{"compound": "TiNb₃Mo₂C₃", "space_group": "P3m1", "system": "Ta substituting for Ti (Ta(Ti)), site fraction 1/4", "method": "DFT-LDA", "density of states within about 0.4 eV of the Fermi level [states/eV per atom]": 0.506}
{"compound": "Y₂O₃", "space_group": "R3̄c", "system": "La substituting for Y (La(Y)), site fraction 1/12", "method": "WC", "remark": "doubtful: it includes the strain energy of another functional's geometry", "substitution energy [eV]": 0.69}
{"compound": "bcc Ra", "system": "(110) slab, 17.9 Å slab", "method": "GGA-PBEsol", "surface energy [J/m2]": 0.31}
{"compound": "Ga₂NP", "space_group": "P3m1", "system": "(112̄0) slab, 3.6 Å slab", "method": "GGA-PBE", "theoretical band gap [eV]": 2.28}
{"compound": "ReRu", "space_group": "P3̄m1", "system": "(101̄0) slab, 4.8 Å slab", "method": "GGA-PBEsol", "remark": "doubtful: it includes the strain energy of another functional's geometry", "surface energy [J/m2]": 3.32}
{"compound": "GeSiO₄", "space_group": "Cmmm", "method": "r2SCAN meta-GGA", "volume [Å³/atom]": 8.5}
{"compound": "K", "system": "(001)-cut slab, approximately 8 Å thick, with Cs on the outermost K sites", "method": "GGA-PBEsol", "mean distance to the nearest neighbour [Å]": 4.950, "height between the outermost atoms [Å]": 6.672, "distance from a replaced site to the nearest atom of the rest of the film [Å]": 4.950}
{"compound": "Mg₂PCl", "space_group": "P3m1", "system": "(112̄0) slab, 5.9 Å slab", "method": "TPSS", "ionization energy [eV]": 4.94}
{"compound": "Ta₃W₄Mo", "space_group": "Pmm2", "method": "PET-OMat-S (machine-learned potential)", "energy of formation [eV/atom]": 0.06}
{"compound": "Ru₂PAs", "space_group": "Pmn2₁", "system": "(100) slab, 4.8 Å slab", "method": "GGA-PBE", "work function [eV]": 4.68}
{"compound": "Fe2CoNi", "space_group": "P4/mmm", "system": "Au substituting for Co, 25% Au", "method": "GGA-PBEsol", "density of states within about 0.4 eV of the Fermi level [states/eV per atom]": 0.957, "spin polarisation near the Fermi level [%]": -34.49, "net spin moment of the cell [μB]": 27.33, "largest spin moment on one atom [μB]": 2.554}
{"compound": "GaAlNP", "space_group": "P3m1", "system": "Fe substituting for Ga (Fe(Ga)), site fraction 1/9", "method": "PET-OMat-S (machine-learned potential)", "substitution energy [eV]": 1.45}
{"compound": "InS", "space_group": "P6₃/mmc", "system": "free-standing 2D crystal, 1L", "method": "DFT-LDA", "remark": "doubtful: it includes the strain energy of another functional's geometry", "energy of formation [eV/atom]": -0.58}
{"compound": "Cs₂Al₂As₂O₇", "space_group": "Imm2", "method": "GGA-PBEsol", "volume [Å³/atom]": 18.8}
{"compound": "1T-TiSe₂", "system": "neutral missing Se atom (V(Se)), 27-site supercell, μ_Ti at the Ti-rich limit", "method": "PET-OMat-S (machine-learned potential)", "remark": "doubtful: it includes the strain energy of another functional's geometry", "defect formation energy [eV]": 0.05}
{"compound": "In₂SeS", "space_group": "P6̄m2", "system": "As substituting for S (As(S)), site fraction 1/8", "method": "PBE+D3(BJ)", "remark": "doubtful: the moment doesn't fit the electron count, so bands are partly filled on this k-mesh", "theoretical widest gap near the Fermi level [eV]": 0.355, "theoretical gap between filled and empty levels [eV]": 0.000}